DFT results

crystal & symmetry & system & theory & remark & CBM effective mass [m_e] \\
\hline
C4H6AuF6N2P & Pa-3, cubic & uniaxial ε_[110] = +2%, ε_⊥ = 0 & r2SCAN+D3(BJ) & doubtful: the cells may differ in a second way, such as a distortion that only some of them made, so their differences needn't come from the stated change & 2.48 \\
urea (CH4N2O) & - & - & HISS & - & 0.80 \\